NiMo in #187 by DFT-r2SCAN -> volume 13 Å³/atom
SnTiCa₂O₆ in #123 by DFT-PBE -> volume 13 Å³/atom
Sr2SnZrO6 in P4/mmm by DFT-r2SCAN -> volume 14 Å³/atom
ZrHfGe₂O₈ in #89 by DFT-PBEsol -> volume 10 Å³/atom